Calculated properties

## inward diffusion of O at the Si-terminated (021) facet of C49-TiSi2, axes a < c < b, the most weakly bound atom of an adsorbed layer of 9.8 O atoms/nm² (8 per cell), with the others left on the surface, from its most stable site up to 2.37 Å deep to that 2.37 to 4.73 Å deep
RPBE on rescaled rev-vdW-DF2 geometries results
remark: not checked against measurements; the real surface would probably be partly covered by its own adatoms; the layer reconstructs the surface, and other reconstructions may be lower; a whole plane shifted sideways, so it may depend on the slab's size; metastable, as a structure with another adatom moved lies over 1 eV lower
Ea (overall, without ZPE): 1.62 eV

## hydroxylated monoclinic HfO2(-111), with 2.3 terminal OH and 2.3 bridging OH per nm², reaction O-H* + O-Hf(NMe2)3* → (O)2Hf(NMe2)2* + HNMe2 (later ligand exchange; following O-H* + Hf(NMe2)4 → O-Hf(NMe2)3* + HNMe2; the grafted Hf is bonded to two O of the surface), 1.31 nm² cell
HSE06-D3(BJ)//r²SCAN+rVV10 results
remark: r2SCAN+rVV10 missed its lab check on barriers; the path ends above the lowest product, and the step's own rise may be far lower
ΔE‡_overall, largest rise from any state to a subsequent one, desorption step included: 1.84 eV

## outward diffusion of H at the Rh(100) surface, the most weakly bound atom of an adsorbed layer of 15.5 H atoms/nm² (9 per cell), with the others left on the surface, from its most stable site up to 2.15 Å deep to that on the surface
RPBE on rescaled rev-vdW-DF2 geometries results
remark: not checked against measurements
Ea (overall, without ZPE): 0.21 eV

## NiAl(110) with 4.3 Br per nm² on its terrace, etch step *NiBr + *Br → NiBr2(g) (the Ni is an adatom, and takes Br from the terrace), 0.92 nm² cell
rev-vdW-DF2//r²SCAN+rVV10 results
remark: not checked against measurements; the open-shell product is less sure
max_(i<j) (Ej − Ei) along the reaction path, including desorption: 3.11 eV

## bare InP(110), etch step *PH2 + *PH → *P + PH3(g) (PH3 forming from PH2 and a neighbouring PH; once the site has reacted with 3 HBr), 1.47 nm² cell
RPBE//r²SCAN+rVV10 results
remark: not checked against measurements; a better way to the gas may need less; a higher saddle may lie on the way; other bonds change too; the initial surface may have a lower form; the reference surface relaxed to a lower form; the saddle covers only a later part of the step
max_(i<j) (Ej − Ei) along the reaction path, including desorption: 1.10 eV

## H/InN(0001), with the reaction site excluded from the H coverage, reaction SiH3* + H* → SiH4(g) (recombinative desorption) at two neighbouring top atoms (In-SiH3 and In-H), 75% H coverage of the top-layer atoms, lateral cell area 1.30 nm²
r²SCAN+rVV10 results
remark: this method missed its lab check on barriers
ΔE‡_overall, largest rise from any state to a subsequent one, desorption step included: 1.15 eV

## inward diffusion of O at the Al/Ru-terminated RuAl(110) surface, 1.3 O atoms/nm², from its most stable site on the surface to that up to 2.15 Å deep
BEEF-vdW on rescaled rev-vdW-DF2 geometries results
remark: not checked against measurements
Ea (overall, without ZPE): 2.20 eV

## otherwise saturated H/Si(001)-(2×1) surface, reaction SnH3* + H* → SnH2* + H2(g) (elimination from an adsorbed fragment; the group's H leaves with the other site's H) at the two atoms of one dimer (Ge-SnH3 and Ge-H), in-plane supercell area of 2.36 nm²
r²SCAN+rVV10 results
remark: not checked against measurements; the path ends above the lowest product, and the step's own rise may be far lower; the path's product lies well above the lowest
effective activation barrier E_eff (maximum height of any state above any preceding state, desorption included): 1.77 eV

## pristine GaAs(110), etch step *AsH2 + *AsH → *As + AsH3(g) (AsH3 forming from AsH2 and a neighbouring AsH; once the site has reacted with 3 HBr), simulation cell of 1.35 nm²
r²SCAN+rVV10 results
remark: not checked against measurements; a better way to the gas may need less; the initial surface may have a lower form
ΔE_overall (maximum of later-state minus earlier-state energy, incl. desorption): 1.40 eV

## TiO2 termination of the clean tetragonal SrTiO3(001) surface, etch step *OH + *OH → *O + H2O(g) (H2O forming from OH and a neighbouring OH; once the site has reacted with 2 HCl), surface area of 1.21 nm² per cell
HSE06-D3(BJ)//r²SCAN+rVV10 results
remark: not checked against measurements; a better way to the gas may need less; the initial surface may have a lower form
max_(i<j) (Ej − Ei) along the reaction path, including desorption: 1.99 eV

## N penetration into Mo(100), starting at the energetically preferred surface site and ending at the preferred site in the first 2.15 Å below the surface, 1.3 N atoms/nm²
r²SCAN+rVV10 on rescaled rev-vdW-DF2 geometries results
remark: the same calculation in rev-vdW-DF2 missed its lab check; run without spin, though it may be magnetic
Ea (overall, without ZPE): 4.15 eV

## bare α-Al2O3(1-102) slab, etch step *OH + *OH → *O + H2O(g) (H2O forming from OH and a neighbouring OH; once the site has reacted with 2 HF), simulation cell of 1.22 nm²
r²SCAN+rVV10 results
remark: not checked against measurements; a better way to the gas may need less; the initial surface may have a lower form
ΔE_overall (maximum of later-state minus earlier-state energy, incl. desorption): 4.11 eV

## AlN(10-10) terminated by Al–NH2 and N–H groups (one per surface Al and N, respectively), reaction N-H* + BCl3 → N-BCl2* + HCl (first ligand exchange), in-plane supercell area of 0.93 nm²
r²SCAN+rVV10 results
remark: this method missed its lab check on barriers; the path ends above the lowest product, and the step's own rise may be far lower
effective activation barrier E_eff (maximum height of any state above any preceding state, desorption included): 1.32 eV

## F-covered Ru(10-10) (4.4 F atoms per nm² on the terrace), etch step *RuO3 + *F → RuO3F(g) (the Ru is an adatom, and takes F from the terrace), surface area of 0.92 nm² per cell
r²SCAN+rVV10 results
remark: not checked against measurements; its electronic state is in doubt; r2SCAN+rVV10's magnetism here may be an artefact; the open-shell product is less sure; the saddle may be that of another motion
max_(i<j) (Ej − Ei) along the reaction path, including desorption: 7.09 eV

## bare (0001) surface of α-quartz SiO2, capped by siloxane (Si–O–Si) bridges, etch step (*O)3SiF + HF(g) + HF(g) → (*O)2SiF2 + *OH + HF(g) (HF breaking the Si-O back bond, with a second HF as the proton's relay; once the site has reacted with 1 HF), simulation cell of 1.44 nm²
r²SCAN+rVV10 results
remark: this method missed its lab check on barriers; a better way to the gas may need less
ΔE_overall (maximum of later-state minus earlier-state energy, incl. desorption): 0.90 eV

## HfF4(100), ligand transfer F* + SiCl2(CH3)2 → Cl* + SiFCl(CH3)2, which hands Cl to a top Hf atom (originally bonded to 6 F), 1.52 nm² cell
HSE06-D3(BJ)//r²SCAN+rVV10 results
remark: r2SCAN+rVV10 missed its lab check on barriers; a more strongly bound state lies off this path
max_(i<j) (Ej − Ei) along the reaction path, including desorption: 1.01 eV

## outward diffusion of F at the Si-terminated hexagonal MoSi2(10-11) surface, the most weakly bound atom of an adsorbed layer of 9.8 F atoms/nm² (7 per cell), with the others left on the surface, from its most stable site 2.15 to 4.3 Å deep to that up to 2.15 Å deep
BEEF-vdW on rescaled rev-vdW-DF2 geometries results
remark: not checked against measurements; metastable, as a structure with a displaced host atom lies lower
Ea (overall, without ZPE): 0.57 eV

## F-covered Ir(111) (8.8 F atoms per nm² on the terrace), etch step *IrF5 + *F → IrF6(g) (the Ir is an adatom, and takes F from the terrace), surface area of 1.02 nm² per cell
r²SCAN+rVV10 results
remark: not checked against measurements; a lower path may exist; the open-shell product is less sure; the path was followed in a higher electronic state
max_(i<j) (Ej − Ei) along the reaction path, including desorption: 3.09 eV

## hydroxylated wurtzite ZnO(0001) with 5.6 bridging OH/nm², reaction O-H* + Ti(OiPr)4 → O-Ti(OiPr)3* + iPrOH (first ligand exchange), A = 1.08 nm² per surface cell
RPBE//r²SCAN+rVV10 results
remark: r2SCAN+rVV10 missed its lab check on barriers; the polar slab has an unscreened field
ΔE‡_overall, largest rise from any state to a subsequent one, desorption step included: 0.97 eV

## F migration (outward) at Mo3Si(110) (Si termination), weakest-bound F_ads of 7 per cell (10.3 atoms nm⁻²), starting 2.15–4.3 Å below the surface and ending in the first 2.15 Å below it, both at minimum-energy sites, coadsorbates staying on the surface
r²SCAN+rVV10 on rescaled rev-vdW-DF2 geometries results
remark: not checked against measurements
Ea (overall, without ZPE): 0.26 eV

## outward diffusion of C on Si-terminated RhSi (011) (MnP type), axes b < a < c, 1.3 C atoms/nm², from its most stable site up to 2.15 Å deep to that on the surface
RPBE on rescaled rev-vdW-DF2 geometries results
remark: not checked against measurements; a lower route may have been missed
Ea (overall, without ZPE): 0.58 eV

## outward Cl diffusion at Al-terminated θ-CuAl2(001), 1.4 × 10¹⁴ Cl atoms/cm², migration from the most favorable site 2.15–5 Å deep to the most favorable one no deeper than 2.15 Å
RPBE on rescaled rev-vdW-DF2 geometries results
remark: not checked against measurements; metastable, as a structure with a displaced host atom lies lower
Ea (overall, without ZPE): 0.63 eV

## fluorinated bixbyite Y2O3(111), with 9.3 F per nm², etch step *YF2 + *O + HF(g) + HF(g) → *YF2-F + *O-H + HF(g) (HF splitting its H-F bond over YF2 and O, with a second HF as the proton's relay), at a site with one Y that starts bonded to O at 2.20, O at 2.22, O at 2.28, O at 2.33, F at 2.29 and F at 2.38 Å, 1.94 nm² cell
HSE06-D3(BJ)//r²SCAN+rVV10 results
remark: not checked against measurements; no saddle was found; the barrier from the intact adsorbed state is unknown; the surface has many forms, and lower ones may exist
ΔE_overall (maximum of later-state minus earlier-state energy, incl. desorption): 0.78 eV

## alpha-AlF3 (01-12), 6-fold coordinated site, ligand transfer F* + Al(C2H5)3 → C2H5* + AlF(C2H5)2, which hands C2H5 to a top Al atom (originally bonded to 6 F), surface area of 1.92 nm² per cell
rev-vdW-DF2//r²SCAN+rVV10 results
remark: r2SCAN+rVV10 missed its lab check on barriers; a higher saddle may lie on the way; a lower path may exist; a more strongly bound state lies off this path; the product has a lower form
max_(i<j) (Ej − Ei) along the reaction path, including desorption: 2.44 eV

## N penetration into Ti(0001), N areal density 1.9 nm⁻², from the energetically preferred site in the top 2.15 Å to that 2.15–4.3 Å below the surface
BEEF-vdW on rescaled rev-vdW-DF2 geometries results
remark: the same calculation in rev-vdW-DF2 missed its lab check; magnetic, but relaxed without spin
Ea (overall, without ZPE): 1.63 eV

## indiffusion of atomic fluorine at the nickel/silicon-terminated NiSi(010) surface, cell axes with b < a < c, weakest-bound atom of 5.2 F/nm² adsorbed (3 per cell), the other adatoms kept on the surface, from the most stable surface site into the most stable site within the top 2.15 Å
RPBE on rescaled rev-vdW-DF2 geometries results
remark: not checked against measurements; the saddle leads to a state with a displaced host atom
Ea (overall, without ZPE): 4.02 eV

## hydroxylated TiO2(001) (anatase), 4.7 terminal OH nm⁻², etch step *Ti + *OH + HI(g) → *Ti-I + H2O(g) (HI turning OH into H2O), surface area of 1.28 nm² per cell
HSE06-D3(BJ)//r²SCAN+rVV10 results
remark: not checked against measurements; a barrierless path may exist; a better way to the gas may need less; a higher saddle may lie on the way; the saddle covers only a later part of the step; the saddle may be that of another motion
max_(i<j) (Ej − Ei) along the reaction path, including desorption: 1.83 eV

## germanium (100)-(2×1) surface passivated with one OH and one H per dimer, OH groups in a line on one side of the dimer row, reaction O-H* + Zr(NMe2)4 → O-Zr(NMe2)3* + HNMe2 (first ligand exchange), A = 1.28 nm² per surface cell
RPBE//r²SCAN+rVV10 results
remark: r2SCAN+rVV10 missed its lab check on barriers; no saddle was found; the barrier from the intact adsorbed state is unknown
ΔE‡_overall, largest rise from any state to a subsequent one, desorption step included: 0.00 eV